DFT results

a-SiO₂ (4.1 Si-CH₃/nm²), N atom (in a molecule with no bond to the surface; bonded to H and 2 C; donating an H bond to O) of intact adsorbed imidazole, surface coverage 0.69 nm⁻²
functional: r2SCAN ΔSCF on r2SCAN+rVV10 geometries
remark: its lab check passed, but had no case like this; one small patch, and a learned potential made the glass
N 1s XPS binding energy referred to the vacuum level of the surface before adsorption and calibrated to a single measured peak: 405.11 eV

NH₂/NH-terminated β-Si₃N₄(0001) with 6.0 NH₂ nm⁻² and 6.0 NH nm⁻², N atom (in C3H12HfN3; bonded to 2 H and Hf; one of 2 alike) of the adsorbed product of the step N-Hf(NH2)(NEtMe)2* + NH3 → N-Hf(NH2)2(NEtMe)* + HNEtMe (earlier: Hf(NEtMe)4 binds at N-H and loses NEtMe as HNEtMe, then NH3 replaces the grafted group's NEtMe with NH2, releasing HNEtMe), surface coverage 0.67 nm⁻²
functional: r2SCAN ΔSCF on r2SCAN+rVV10 geometries
remark: its lab check passed, but had no case like this; the product may have lower forms
N 1s XPS binding energy referred to the vacuum level of the surface before adsorption and calibrated to a single measured peak: 401.33 eV
N 1s binding energy shift relative to the substrate peak: 0.91 eV
N 1s CLS in the initial-state approximation, relative to the substrate peak: 0.04 eV
final-state contribution to the N 1s core-level shift relative to the substrate peak: 0.87 eV